First-principles data

Crystal  Space group  System  Functional  Density of states within about 0.2 eV of the Fermi level [states/eV per atom]
Ag1 In4  I4/mmm, No. 139  with the lattice vectors of CuIn$_4$  LDA  0.409
ZrNbO4  P-4m2  -  r²SCAN+rVV10  0.641